1. rhombohedral Ti7CdC6H2 (space group R-3m, rhombohedral): LDA net magnetic moment 0.00 μB/atom
2. tetragonal NaAlC (space group P4/nmm, tetragonal): r²SCAN volume 13.2 Å³/atom
3. RuW2Se4 (space group P-1): G0W0 with spin-orbit coupling computed band gap 0.94 eV
4. V2O5 (space group Fdd2): HSE06 computed band gap 4.04 eV; vs measured: V2O5 (Pmmn): band gap 2.17 eV (n-type, bulk oxide)
5. W7Mo (space group R-3m), (10-14) surface: r²SCAN surface energy 3.65 J/m2
6. (110)-oriented monoclinic Hf15Ge16 surface (space group Cm, monoclinic): the study of adsorption in HSE06 (starting from r2SCAN's structures) (remark: on one of two sides that nearly tie) adsorption energy of H by HSE06 -0.23 eV, adsorption energy of H less that of N by HSE06 0.71 eV
7. D023-ZrGa3 (space group I4/mmm, tetragonal): revTPSS volume 16.7 Å³/atom
8. InAlP2 (space group Pmn21): a search for surface states (r2SCAN) (remark: may differ on a face or cut of like energy) computed semilocal surface band gap 1.41 eV
9. monoclinic YThSi2 (space group P21/m, monoclinic): r²SCAN shear modulus 56 GPa, Young's modulus 142 GPa
10. monoclinic ZrAs3 (space group P21/m, monoclinic): r2SCAN+D4 volume 20.0 Å³/atom
11. cubic Ag4SCl2 (space group Fd-3m, cubic): HSE06 computed band gap 1.83 eV
12. triclinic Te3SO12 (space group P-1, triclinic): r2SCAN+D4 exfoliation energy 14.7 meV/Å², exfoliation energy without the dispersion term 3.4 meV/Å²